Calculated properties

[PW6B95-D3(BJ)//ωB97X-D3(BJ)] reactant complex of the gas-phase ligand exchange Hf(N(CH3)2)4 + SiH2I2 → Hf(N(CH3)2)3I + SiH2IN(CH3)2, singlet (remark: not checked against measurements): H − H(separated reactants) at 298 K = -53.8 kJ mol⁻¹
[r2SCAN-D4//ωB97X-D3(BJ)] InF3···CH3C(O)OH reactant complex on the gas-phase protonolysis pathway to In(CH3C(O)O)F2 + HF, singlet (remark: not checked against measurements): H − H(separated reactants) at 298 K = -157.1 kJ mol⁻¹
[PBE0-D3(BJ)//ωB97X-D3(BJ)] ligand-transfer intermediate in the gas-phase reaction Rh(CH3)F5 + Al(CH3)3 → Rh(CH3)2F4 + Al(CH3)2F, quartet, whose only reacting bonds are the old Al-C and the new Al-F, off the path (remark: not checked against measurements; a species has a lower, rearranged form; a species is a high-lying quartet, not what would really form): H − H(separated reactants) at 298 K = -453.1 kJ mol⁻¹
[PW6B95-D3(BJ)//ωB97X-D3(BJ)] reactant complex of the gas-phase reaction Hf(CH3O)(MeCp)2(CH3) + HOSiH2OSiH2OH → Hf(OSiH2OSiH2OH)(MeCp)2(CH3) + CH3OH, singlet; path: proton relay through the neighboring OH; second reactant: a molecular model of a pair of neighbouring silanols; surface modeled: silica (remark: not checked against measurements): H − H(separated reactants) at 298 K = -55.1 kJ mol⁻¹
[PW6B95-D3(BJ)//ωB97X-D3(BJ)] entrance-channel complex of the gas-phase RuCl2(CO)2 + SiH2Cl2 → RuH(SiHCl2)Cl2(CO)2 oxidative addition, singlet (remark: not checked against measurements): H − H(separated reactants) at 298 K = -62.0 kJ mol⁻¹
[r2SCAN-D4//ωB97X-D3(BJ)] post-reaction adduct of the vapor-phase protonolysis ReF6 + (CH3)2NNH2 → Re(CH3N(CH3)NH)F5 + HF, doublet (remark: not checked against measurements; strong spin-orbit coupling is left out): H − H(separated reactants) at 298 K = -126.0 kJ mol⁻¹
[ωB97M-V//ωB97X-D3(BJ)] reactant complex of the gas-phase abstraction Cu(iPr-amd) + Cl → Cu(CH3CH(CH3)NC(CH2)NCH(CH3)CH3) + HCl, doublet; iPr-amd: N,N'-diisopropylacetamidinate (remark: not checked against measurements): H − H(separated reactants) at 298 K = -323.5 kJ mol⁻¹
[PBE0-D3(BJ)//ωB97X-D3(BJ)] ligand-transfer intermediate in the gas-phase reaction ZrCl4 + BBr3 → ZrBrCl3 + BBr2Cl, singlet, with both the old and the new bonds (remark: not checked against measurements): H − H(separated reactants) at 298 K = -25.8 kJ mol⁻¹
[PW6B95-D3(BJ)//ωB97X-D3(BJ)] reactant complex of the gas-phase reaction Mo(N(CH3)2)4 + Si(OH)(NH2)3 → Mo(OSi(NH2)3)(N(CH3)2)3 + HN(CH3)2, singlet; second reactant: a molecular model of a silanol on nitride; surface modeled: silicon nitride (remark: not checked against measurements; spin-contaminated): H − H(separated reactants) at 298 K = -30.3 kJ mol⁻¹
[r2SCAN-D4//ωB97X-D3(BJ)] reactant complex of the gas-phase ligand exchange Mo((CH3)3CN)2Cl2 + AlH3 → MoH((CH3)3CN)2Cl + AlH2Cl, singlet (remark: not checked against measurements): H − H(separated reactants) at 298 K = -127.3 kJ mol⁻¹
[r2SCAN-D4//ωB97X-D3(BJ)] the reactant complex of the gas-phase abstraction Al(C2H5)3 + Br → Al(CH3CH)(C2H5)2 + HBr, doublet (remark: not checked against measurements): H − H(separated reactants) at 298 K = -202.4 kJ mol⁻¹
[r2SCAN-D4//ωB97X-D3(BJ)] entrance-channel complex of the gas-phase Mo(CH2CHCHCH2)2 + H2O → MoH(CH2CHCHCH2)2(OH) oxidative addition, triplet (remark: not checked against measurements): H − H(separated reactants) at 298 K = -28.1 kJ mol⁻¹
[r2SCAN-D4//ωB97X-D3(BJ)] product complex of the vapor-phase ligand redistribution Nb(CH3)2F3 + Al(CH3)3 → Nb(CH3)3F2 + Al(CH3)2F, singlet (remark: not checked against measurements): H − H(separated reactants) at 298 K = -128.3 kJ mol⁻¹
[r2SCAN-D4//ωB97X-D3(BJ)] the reactant complex of the gas-phase protolysis InF2I + HI → InFI2 + HF, singlet (remark: not checked against measurements): H − H(separated reactants) at 298 K = -41.6 kJ mol⁻¹
[PW6B95-D3(BJ)//ωB97X-D3(BJ)] entrance-channel complex of the gas-phase IrCl3 + N2H4 → Ir(NH2)2Cl3 oxidative addition, triplet (remark: not checked against measurements; strong spin-orbit coupling is left out): H − H(separated reactants) at 298 K = -173.5 kJ mol⁻¹
[PBE0-D3(BJ)//ωB97X-D3(BJ)] the reactant complex of the gas-phase reaction Hf(CH3O)3Cp + SiH(OSiH3)3 → Hf(Si(OSiH3)3)(CH3O)3 + CpH, singlet; second reactant: a molecular model of a hydride; surface modeled: silica (remark: not checked against measurements): H − H(separated reactants) at 298 K = -49.4 kJ mol⁻¹
[PBE0-D3(BJ)//ωB97X-D3(BJ)] product complex of the vapor-phase ligand redistribution RuH(O)F3 + SiH4 → RuH2(O)F2 + SiH3F, singlet (remark: not checked against measurements; a species has a lower, rearranged form): H − H(separated reactants) at 298 K = -170.3 kJ mol⁻¹
[PW6B95-D3(BJ)//ωB97X-D3(BJ)] reactant complex (RC) of the protolysis ReCl5(g) + H2O2(g) → Re(OOH)Cl4(g) + HCl(g), triplet (remark: not checked against measurements; strong spin-orbit coupling is left out): H − H(separated reactants) at 298 K = -49.8 kJ mol⁻¹
[PW6B95-D3(BJ)//ωB97X-D3(BJ)] reactant complex of the gas-phase abstraction Ru(EtCp)2 + F → Ru(cyclo[C(CH2CH2)CHCHCHCH])(EtCp) + HF, doublet (remark: not checked against measurements): H − H(separated reactants) at 298 K = -173.6 kJ mol⁻¹
[PBE0-D3(BJ)//ωB97X-D3(BJ) (ωB97X-V for some structures)] product complex of Mo(N(CH3)2)4 + Si2H6 → Mo(N(CH3)2)3(SiH3) + SiH3N(CH3)2 (gas-phase silylation), singlet (remark: not checked against measurements): H − H(separated reactants) at 298 K = 8.5 kJ mol⁻¹
[PBE0-D3(BJ)//ωB97X-D3(BJ)] intermediate of the gas-phase silylation Ir(acac)(cod) + SiHCl3 → Ir(SiCl3)(cod) + Hacac, singlet, whose only reacting bonds are the old Ir-O and the new Ir-Si; Hacac: acetylacetone (enol), acac: acetylacetonate, cod: 1,5-cyclooctadiene (remark: not checked against measurements): H − H(separated reactants) at 298 K = -86.5 kJ mol⁻¹
[PBE0-D3(BJ)//ωB97X-D3(BJ)] entrance-channel complex of the gas-phase Mo(CH2CHCHCH2)2 + CH3CH2I → Mo(CH2CHCHCH2)2(C2H5)I oxidative addition, triplet (remark: not checked against measurements): H − H(separated reactants) at 298 K = -57.5 kJ mol⁻¹
[PBE0-D3(BJ)//ωB97X-D3(BJ)] post-reaction complex for the gas-phase silyl transfer RhCl3 + Si2Cl6 → Rh(SiCl3)Cl2 + SiCl4, singlet (remark: not checked against measurements; a ground state's spin is unsure): H − H(separated reactants) at 298 K = -245.5 kJ mol⁻¹
[PBE0-D3(BJ)//ωB97X-D3(BJ)] product complex of the vapor-phase ligand redistribution Nb(CH3)3F2 + Al(CH3)3 → Nb(CH3)4F + Al(CH3)2F, singlet (remark: not checked against measurements): H − H(separated reactants) at 298 K = -74.9 kJ mol⁻¹